When substitutional selenium next to oxygen in an interstitial position (Se_Si–Oᵢ) in Si (net spin 0 μB at charge +2 and 1 μB at charge +1) is calculated with DD-r²SCAN (remark: such values missed their lab check), the emission bandwidth at 0 K for electron capture by a center of charge +2 is 0.08 eV and the full width at half maximum of the emission band at 0 K for hole capture at charge +1 is 0.09 eV. We ran HISS on a platinum dopant on a gallium site (Pt_Ga) in GaAs (net spin 1 μB at charge 0 and 0 μB at charge -1) (remark: the spin is unsure; a lower electronic state was found; such values missed their lab check) and found that its emission bandwidth at 0 K for electron capture by a center of charge 0 is 0.10 eV and its full width at half maximum of the emission band at 0 K for hole capture at charge -1 is 0.12 eV. We ran DD-r²SCAN on a vacancy on the oxygen sublattice next to a vacancy on the oxygen sublattice (V_O–V_O) in cubic In₂O₃ (net spin 1 μB at charge +3 and 0 μB at charge +2, in a metastable form at charge +3) (remark: one charge is never the lowest (negative U); the pair isn't bound at some charges; the host also self-traps holes; such values missed their lab check) and found that its full width at half maximum of the emission band at 0 K for hole capture at charge +2 is 0.39 eV. We ran HISS on a gold dopant on a gallium site (Au_Ga) in GaN (net spin 2 μB at charge 0 and 1 μB at charge -1) (remark: such values missed their lab check) and found that its emission bandwidth at 0 K for electron capture by a center of charge 0 is 0.33 eV and its full width at half maximum of the emission band at 0 K for hole capture at charge -1 is 0.31 eV. We ran r2SCAN on a silver dopant on a silicon site (Ag_Si) in 4H-SiC (P6₃mc) (on the hexagonal site of Si, net spin 3 μB at charge 0 and 2 μB at charge -1) (remark: the spin is unsure; such values missed their lab check) and found that its emission bandwidth at 0 K for electron capture by a center of charge 0 is 0.32 eV and its full width at half maximum of the emission band at 0 K for hole capture at charge -1 is 0.32 eV. We ran HISS on interstitial Hf in monoclinic HfO2 (P21/c) (net spin 0 μB at charge +4 and 1 μB at charge +3) (remark: an unsure charge correction; such values missed their lab check) and found that its emission bandwidth at 0 K for electron capture by a center of charge +4 is 0.51 eV. When a nitrogen dopant on an oxygen site (N_O) in low quartz (SiO₂) (net spin 1 μB at charge 0 and 0 μB at charge -1) is calculated with r2SCAN (remark: such values missed their lab check), the emission bandwidth at 0 K for electron capture by a center of charge 0 is 0.72 eV and the full width at half maximum of the emission band at 0 K for hole capture at charge -1 is 0.68 eV. When a silver dopant on a gallium site (Ag_Ga) in β-Ga₂O₃ (C2/m) (on the Ga site with 6 O neighbours at a mean 2.00 Å, net spin 0 μB at charge +2 and 1 μB at charge +1) is calculated with HSE06 (remark: such values missed their lab check), the emission bandwidth at 0 K for electron capture by a center of charge +2 is 0.50 eV. When a germanium dopant on a zirconium site (Ge_Zr) in baddeleyite (ZrO₂) (net spin 1 μB at charge -1 and 0 μB at charge -2) is calculated with r2SCAN (remark: one charge is never the lowest (negative U); the host also self-traps holes; such values missed their lab check), the full width at half maximum of the emission band at 0 K for hole capture at charge -2 is 0.56 eV. We ran DD-r²SCAN on N on Si's site in zinc-blende SiGe (F-43m) (an ordered alloy, net spin 1 μB at charge 0 and 0 μB at charge -1, in a metastable form at charge -1) (remark: the same atoms are lower as another defect; such values missed their lab check) and found that its emission bandwidth at 0 K for electron capture by a center of charge 0 is 0.07 eV and its full width at half maximum of the emission band at 0 K for hole capture at charge -1 is 0.07 eV. We ran HISS on a silicon self-interstitial (Siᵢ) in beta-Si₃N₄ (net spin 1 μB at charge +3 and 0 μB at charge +2, in a metastable form at charge +2) (remark: such values missed their lab check) and found that its emission bandwidth at 0 K for electron capture by a center of charge +3 is 0.70 eV. We ran DD-r²SCAN on a tungsten dopant on a gallium site (W_Ga) in GaP (net spin 1 μB at charge 0 and 0 μB at charge -1) (remark: such values missed their lab check) and found that its emission bandwidth at 0 K for electron capture by a center of charge 0 is 0.12 eV and its full width at half maximum of the emission band at 0 K for hole capture at charge -1 is 0.12 eV. We ran r2SCAN on substitutional copper (Cu_Ge) in Ge (net spin 1 μB at charge 0 and 2 μB at charge -1) (remark: the spin is unsure; depends on the cell's size; such values missed their lab check) and found that its emission bandwidth at 0 K for electron capture by a center of charge 0 is 0.03 eV. When an antimony dopant on a gallium site (Sb_Ga) in InGaZnO₄ (P2/m) (with its cations ordered, net spin 1 μB at charge +1 and 0 μB at charge 0) is calculated with HSE06 (remark: one charge is never the lowest (negative U); such values missed their lab check), the full width at half maximum of the emission band at 0 K for hole capture at charge 0 is 0.47 eV. We ran DD-r²SCAN on an osmium dopant on an aluminum site (Os_Al) in alpha-Al₂O₃ (R3̄c) (net spin 3 μB at charge +2 and 2 μB at charge +1) (remark: such values missed their lab check) and found that its emission bandwidth at 0 K for electron capture by a center of charge +2 is 0.74 eV and its full width at half maximum of the emission band at 0 K for hole capture at charge +1 is 0.74 eV.